LDA on r2SCAN+rVV10 geometries run on a free-standing (-111) film of 6 cation layers cut from monoclinic (P21/c) HfO2, bare, doped with 2 In for Hf and 1 O vacancy per 44 Å² cell, dopants in the outermost cation layer (remark: not checked against measurements) finished: solution energy (taking up bixbyite In2O3 and giving off monoclinic HfO2) = 0.038 eV per In, doping-induced change in the vacuum level difference (dopant-side surface minus opposite surface) = -0.56 eV